DFT results

tetragonal (P42/nmc) HfO2 with Al on 12.5% of the cation sites and compensating vacancies on 3.12% of the O sites, clamped to the polar phase's (111) plane at 0% biaxial strain, in its own lowest orientation, one quasi-random Hf28Al4O62 cell by r²SCAN+rVV10 (remark: the tetragonal cell is distorted, and is tetragonal only on average) => mean net Bader charge of Al 2.58 e, mean net Bader charge of Hf 2.73 e, mean net Bader charge of O -1.40 e
a Si dangling bond (backed by three N) near the interface of SiO2 on Si3N4, 2.0 Å into the amorphous Si3N4 from interface 1, total charge 0, reaction: Si-H → bare Si + H on a nearby anion by r2SCAN (remark: one path at one site in one model; not checked against measurements) => Ea,fwd 3.31 eV
diamond cubic Si (space group No. 227), Al–C complex (Al_Si–C_i), charge -1, atom: Si with 1 C at 1.80 Å, 3 Si at 2.33 to 2.44 Å and 1 Al at 2.63 Å, 1.8 Å from the defect by r²SCAN ΔSCF (remark: such values missed their lab check; one k-point can split like atoms by about 0.3 eV; the frozen core may make Si's shifts 10 to 20% too large) => Si 2p core-level shift (CLS) referenced to the ideal bulk crystal -0.18 eV, initial-state contribution to the Si 2p core-level shift relative to the perfect crystal -0.24 eV, screening contribution to the Si 2p binding-energy shift with respect to the pristine crystal 0.06 eV
gaseous ZrHCl2, name: dichlorohydridozirconium by CCSD(T)//ωB97X-D3(BJ) (remark: not checked against measurements) => vertical IE 8.02 eV, first adiabatic ionization energy 7.65 eV, vertical first electron affinity 1.12 eV
interstitial F at the coincidence interface of Si-terminated NiSi2(111) with Ti-terminated TiN(111), areal solute density 1/0.88 nm⁻², commensurate 7:12 surface cells, θ = 10.9°, ε(TiN) = -2.8%, -2.8% by r2SCAN (remark: not checked against measurements; an idealized interface, with no sites tried inside the TiN; the conductor would break within itself first) => free surface segregation energy, bulk NiSi2 interstitial site → TiN fracture surface (negative when surface-bound) -5.11 eV
2H-AlN, P-for-N substitution (PN), spin-1/2 defect with q = +1, phonon-electron scattering omitted, mean over crystal directions by HSE06 (partly with r²SCAN force constants) + T-matrix and Boltzmann transport (remark: the same calculation in r2SCAN missed its lab check on dopants that give free carriers; the defect's scattering is probably a little low; leaves out scattering by the defect's spin or reorientation) => critical defect concentration for a 10% drop in κL at 300 K 2.7e+18 per cm³, critical defect concentration for a 50% drop in κL at 300 K 4.5e+19 per cm³
the Σ5 (210)[001] symmetric tilt grain boundary in fcc Ir by PBEsol (remark: the same calculation in r2SCAN missed its lab check) => grain boundary energy per unit area 1.799 J m⁻²
amorphous In-Ga-Zn oxide (In:Ga:Zn = 1:4:1), O atom (neighbours Ga at 1.84 Å (which has 3 O), Ga at 1.84 Å (4 O), Ga at 2.06 Å (5 O); 2.89 Å from the defect) at an O vacancy (charge +1; the missing O was bonded to 1 In and 2 Ga; nearest metals Ga at 1.5 Å, Ga at 1.8 Å, In at 2.2 Å, Ga at 3.4 Å and In at 3.4 Å) by HSE06 on r²SCAN geometries (remark: a learned potential made the glass; this form is never the stable one in HSE06) => l = 0 component of the spin population in the atom's PAW augmentation sphere 0.006 electrons, α minus β p-electron population in the atom's PAW sphere 0.045 electrons
monoclinic HfO2 (space group No. 14), Na-for-Hf substitution (NaHf), M_tot = 0 μ_B at q = -1, M_tot = 1 μ_B at q = -2 by HSE06 (remark: one charge is never the lowest (negative U); the carrier changes its orbital on the way; one vibration describes it poorly; the host also self-traps holes; from an extrapolated curve; such barriers missed their lab check, and real ones can be far lower) => classical thermal barrier for hole capture from the 1D configuration-coordinate model, starting charge state -2 0.87 eV, hole capture barrier from Marcus theory (initial charge state -2) 0.29 eV
the reaction Ru(OH)* → Ru* + OH* on Ru(10-15) by rev-vdW-DF2 => length of the breaking Ru-O bond in the transition state 2.70 Å, transition-state imaginary-mode wavenumber with immobile slab atoms, sign dropped 173 1/cm, q_ads(TS), net Bader charge -0.44 e, zero-point energy contribution to the forward activation barrier -0.01 eV
HfClBr2 + Br⁺ + 2e⁻ channel in the electron ionization of gas-phase HfClBr3 by ωB97M-V//ωB97X-D3(BJ) (remark: not checked against measurements) => thermochemical onset at 0 K 16.15 eV
amorphous SiO2 with 4.1×10¹⁴ OH/cm², bis(cyclopentadienyl)dihydridomolybdenum adsorbed on a full inhibitor layer of (dimethylamino)trimethylsilane (bound by SiMe3(NMe2) + H* → SiC3H9* + C2H7N; 2.8 per nm²), less one molecule per cell,, cell footprint 1.45 nm² by transition-state theory on HSE06-D3(BJ)//r²SCAN+rVV10 (remark: not checked against measurements; one patch of a glass that a learned potential made; the slab has a lower form; with estimated vibrations) => Arrhenius Ea for molecular desorption at 250 °C 0.69 eV, log10(k_des/s⁻¹) for molecular desorption at 150 °C 8.8, log10(k_des/s⁻¹) for molecular desorption at 250 °C 10.4, log10(k_des/s⁻¹) for molecular desorption at 350 °C 11.4
InGaZnO4 (amorphous, low density, 5.24 g/cm³), O atom (bonded to 3 In and 1 Zn; 3.89 Å from the defect) at interstitial H (charge -1; as H on metal; nearest metals In at 1.7 Å, Ga at 3.1 Å, Ga at 3.5 Å, Zn at 3.7 Å and Ga at 3.7 Å) by r2SCAN (remark: such values missed their lab check; a learned potential made the glass; usually not the lowest form at this charge; the sign means little, as η is near 1) => nuclear quadrupole coupling constant C_Q of ¹⁷O -0.91 MHz, quadrupolar asymmetry parameter ηQ 0.90
Rh (space group No. 225), one-dimensional strain normal to (111), laterally clamped by RPBE => tensile Cauchy stress σ at a strain of 1.2% 5.37 GPa, tensile Cauchy stress σ at a strain of 3% 12.4 GPa, tensile Cauchy stress σ at a strain of 6% 21.4 GPa, tensile Cauchy stress σ at a strain of 9% 27.8 GPa
removal of one neutral oxygen atom from WOCl2⁺ in vacuum to leave WCl2⁺ by ωB97M-V//ωB97X-D3(BJ) (remark: not checked against measurements) => dissociation energy (T = 0 K) 6.82 eV
Cl atom adsorbed on pristine Ge(100) in the p(2×2) buckled-dimer reconstruction, coverage of 0.78 nm⁻² by r²SCAN+rVV10 => shortest Cl_ads–Ge_surf bond distance 2.19 Å
adsorbed tungsten cluster of 2 atoms on single-layer MoSe2, lowest-energy structure found, unreacted with the surface by r²SCAN+rVV10 (remark: this method missed its lab check; rests on an intact structure that is metastable against reacting with the surface) => Eb/n relative to isolated adatoms (positive = attractive) 1.27 eV, adatom detachment energy (one atom, final state an isolated adatom) 2.54 eV, formation energy per atom relative to the bulk metal 5.51 eV, binding energy per atom relative to free atoms (positive = bound) 2.85 eV
amorphous-phase HfOF2, reaction Hf(hfac)2* + F* + Hhfac(g) → Hf(hfac)3* + HF(g) at a top Hf atom (originally bonded to 6 F), simulation cell with a 1.39 nm² cross-section parallel to the surface by r²SCAN+rVV10 (remark: not checked against measurements; a state may be metastable; crowded by its periodic images; one site of one small amorphous model) => ΔE_uptake of the ligand -0.08 eV
amorphous indium gallium zinc oxide with an atomic ratio of In:Ga:Zn = 1:3:2, Ga atom (bonded to 5 O; 2.60 Å from the defect) at an O vacancy (charge +2; the missing O was bonded to 1 In, 1 Ga and 1 Zn; nearest metals Zn at 1.7 Å, Ga at 2.0 Å, In at 2.3 Å, Ga at 2.6 Å and Ga at 2.8 Å) by r2SCAN (remark: such values missed their lab check; a learned potential made the glass) => ⁷¹Ga quadrupolar coupling constant C_Q 17.9 MHz, quadrupolar asymmetry parameter ηQ 0.74
Al in place of one N atom 0.8 Å below the N-terminated ε-TaN(10-11) surface, Al displaced from the lattice site after relaxation by rev-vdW-DF2 => Al height above the topmost atoms of the clean surface 0.63 Å, displacement Δr of Al from its nominal lattice site 1.62 Å, Al–N nearest-neighbour distance 1.98 Å, Bader charge on Al 0.49 e, maximum host-atom displacement 0.20 Å
C6H6 adsorbed on Cu(111) by rev-vdW-DF2 => C–C bond distance in the adsorbate 1.40 Å
single Ni atom adsorbed on clean TiN(100) by RPBE (remark: the same calculation in r2SCAN+rVV10 missed its lab check on metal adatoms; the program warned about an electronic state) => Eb of the adatom relative to the free atom (negative = bound) -2.184 eV
cleavage of hydrogen from surface-bound CH2OH, with CHOH and H both staying adsorbed, on θ-CuAl2(001) terminated by aluminum by harmonic transition-state theory on rev-vdW-DF2 (remark: this method missed its lab check on barriers) => log10(kf/s⁻¹) at 200 °C -1.6, log10(kf/s⁻¹) at 300 °C 1.0, log10(kf/s⁻¹) at 400 °C 2.7, log₁₀(k_−1/s⁻¹), reverse step, per site with θ = 1 for each reacting adsorbate, T = 300 °C 0.5
decomposition of chemisorbed or physisorbed CHNH2 to surface-bound CNH2 and H on Al/Ni-terminated NiAl(110) by optB88-vdW//rev-vdW-DF2 (remark: not checked against measurements) => reaction energy E_rxn, non-interacting separate adsorbates 0.27 eV